First-principles data

TASK run on an O vacancy with added S near the interface of amorphous HfO2 on amorphous In3GaZn2O8, 0.5 Å into the amorphous In3GaZn2O8 from interface 1 (remark: one site in one model; a metastable level in HSE06; the glass itself may hold the carrier; the same calculation in HSE06 missed its lab check) finished: transition level above valence band of amorphous In3GaZn2O8 (+2/+1) = 0.82 eV
HSE run on Mg_In-H complex near the a-Al2O3/a-In3GaZn2O8 interface, 2.4 Å into the a-In3GaZn2O8 from interface 1 (remark: one site in one model; a metastable level; the glass itself may hold the carrier; this method missed its lab check) finished: transition level above valence band of amorphous In3GaZn2O8 (+2/+1) = 1.85 eV, transition level above valence band of amorphous In3GaZn2O8 (+1/0) = 0.31 eV